DFT results

Within r²SCAN+D3(BJ), Bi2Sb2S3Te3 in Cm, #8 is found to have an orientationally averaged effective hole mass (harmonic average) of 0.180 m0. InB5N6 in Cm, #8 was studied in DFT-PBE (remark: doubtful), where its orientationally averaged effective hole mass (harmonic average) equals 1.019 m0. A sheet of r-BN in R3m (1 layer) was studied in TPSS, where its orientationally averaged effective hole mass (harmonic average) equals 0.635 m0. Within LAK, SnHfSrBaO6 in I-4, #82 (remark: doubtful) is found to have an orientationally averaged effective hole mass (harmonic average) of 1.473 m0. α-PtO2 in P-3m1 was studied in rev-vdW-DF2, where its orientationally averaged effective hole mass (harmonic average) equals 2.329 m0. Within DFT-PBE, Sc8AlGaN10 in R-3m (remark: doubtful: the gap is so narrow that the bands may be inverted) is found to have an orientationally averaged effective hole mass (harmonic average) of 0.546 m0. Within r²SCAN+D4, B3PN2 in Cmc21 is found to have an orientationally averaged effective hole mass (harmonic average) of 0.681 m0, a maximum zone-centre phonon frequency ω_max of the modelled cell of 1004 cm⁻¹ and an energy relative to the composition-weighted average of BN and BP in their P63mc forms of 429.7 meV atom⁻¹. SnGePI in Pmn2_1, #31 was studied in GLLB-SC, where its orientationally averaged effective hole mass (harmonic average) equals 0.682 m0. Within DFT-PBEsol, BiSc3O4Se2 in Amm2, #38 is found to have an orientationally averaged effective hole mass (harmonic average) of 0.671 m0 and a maximum zone-centre phonon frequency ω_max of the modelled cell of 641.6 cm⁻¹. Within DFT-PBE, an isolated sheet of tungsten disulfide (WS2) in P6_3/mmc, #194 (1 layer) is found to have an orientationally averaged effective hole mass (harmonic average) of 0.418 m0. Within optB86b-vdW, an isolated sheet of 3R-MoSSe (1 layer) is found to have an orientationally averaged effective hole mass (harmonic average) of 0.679 m0. Within DFT-PBE, Ga3ScO6 in R3, #146 (remark: doubtful) is found to have an orientationally averaged effective hole mass (harmonic average) of 1.957 m0.